First-principles data

Q: What does DFT (LDA) give for Ba2ZrTiO6 [Fm-3m] (+3% uniaxial strain along [001]) (remark: doubtful)?
A: The hole effective mass m_h* harmonically averaged over directions is 1.198 m_e.

Q: What does DFT-PBE give for triclinic YLaSiGeO₇ [P1, No. 1] (+3.6% biaxial strain in the (010) plane, other dimensions held) (remark: doubtful)?
A: The hole effective mass m_h* harmonically averaged over directions is 2.641 m_e.